Formula  Case  experiment  Theory  QP gap E_g from r2SCAN-based G0W0 [eV]  Spin-conserving E_g^dir (G0W0/r²SCAN) [eV]  Spin splitting of the conduction band edge (r2SCAN+G0W0) [eV]  Energy separation between the spin-up and spin-down valence band maxima in single-shot GW starting from r2SCAN [eV]
chalcopyrite copper iron disulfide  start: r²SCAN  band gap = 0.53 eV (chalcopyrite)  G0W0@r2SCAN  0.87  1.06  0.00  0.00